Calculated properties

Task: estimate the PET-OMAD-S (machine-learned potential) result for a neutral Au vacancy in Y4Rh3Au (P4/mmm) (32-atom cell, from the pure elements).
Answer: E_form 1.82 eV

Task: estimate the DFT (r2SCAN) result for a neutral Cd vacancy defect (site 3 of 3) in Pb₄Cd₃S₇ (No. 8) (cell size N_atoms = 42).
Answer: theoretical largest gap near EF 1.325 eV and theoretical HOMO-LUMO gap 0.000 eV

Q: What does MACE-MPA-0 (machine-learned potential) give for neutral Xe at an interstitial site in Ag₂Al₃ (No. 166) (supercell size: 35 atoms, chemical potential limit: Al-rich)?
A: The E_form is 3.49 eV.

Q: What does DFT-PBEsol give for the (010) Cs₂Ge₃Te₅ surface (No. 12) (4.3 Å thick film)?
A: The specific surface energy is 0.20 J/m2.